DFT results

Calculations on cubic BN with TPSS yield a hole effective mass (harmonic mean over directions) of 0.519 m₀. Calculations on AlBP2 (P3m1) with DFT (PBE) yield a hole effective mass (harmonic mean over directions) of 0.434 m₀. With DFT (PBE), we obtain for Ca3Al2N4 (C2/c) a hole effective mass (harmonic mean over directions) of 0.791 m₀. Calculations on trigonal GeMg<sub>4</sub>O<sub>8</sub>Si (P3m1, #156) ((10-10) biaxial strain, ε = +1.5%) with DFT (PBEsol) yield a hole effective mass (harmonic mean over directions) of 3.760 m₀, an elastic strain energy of 3.522 meV/atom and a mean in-plane stress σ<sub>∥</sub> (positive = tensile) of 3.719 GPa. With PW91, we obtain for rhombohedral BiLi<sub>2</sub>O<sub>6</sub>Sb (R3, #146) ((0001) biaxial strain, ε = +1.6%) (remark: doubtful) a hole effective mass (harmonic mean over directions) of 3.474 m₀. Calculations on cubic perovskite CsCaF3 (Pm-3m) with WC (remark: doubtful) yield a hole effective mass (harmonic mean over directions) of 3.457 m₀. With r2SCAN meta-GGA, we obtain for tetragonal F<sub>4</sub>KSc (I-4m2, #119) (remark: doubtful) a hole effective mass (harmonic mean over directions) of 3.845 m₀. With GLLB-SC, we obtain for cubic N<sub>4</sub>Zr<sub>3</sub> (I-43d, #220) a hole effective mass (harmonic mean over directions) of 1.540 m₀.